Calculated properties

When CaBi2S2O2 (Cm) is calculated with r²SCAN+D4 (remark: doubtful: it includes the strain energy of another functional's geometry), the energy of mixing ΔE_mix (reference states: CaBi2O4 and CaBi2S4, both in space group C2/m) is 131.5 meV per atom.